Simulation summary

PET-OMAD-S (machine-learned potential) run on NbV2Ge2Si4 in Fmm2 finished: shear modulus (VRH average) = 108.4 GPa, Young's modulus (Voigt–Reuss–Hill average) = 265.2 GPa, ν_VRH = 0.223, polycrystalline longitudinal elastic wave velocity vl = 7.082 km s⁻¹, vt (polycrystal) = 4.227 km s⁻¹, θD^el = 581.3 K
PET-OMAD-S (machine-learned potential) run on calcium lanthanum gold selenide Ca2LaAuSe4 in Cmmm finished: min. optical phonon freq. at Γ (imag. as negative) = -45.50 cm⁻¹